Within HSE06, gold scandium selenide (AuScSe2) (P3m1) (remark: doubtful) is found to have an average electron effective mass of 0.22 mₑ.

francium hafnium chloride (Fr2HfCl6) (P-3m1) was studied in PBEsol (remark: doubtful), where its orientationally averaged effective hole mass (harmonic average) equals 2.894 mₑ.

Within HSE06, potassium palladium cadmium chloride (K2PdCd2Cl8) (C2/m) is found to have a theoretical electronic band gap of 3.41 eV.

intermetallic IrCu7 (P-6m2) was studied in PBEsol, where its DOS within ~0.2 eV of EF equals 0.438 states/eV per atom.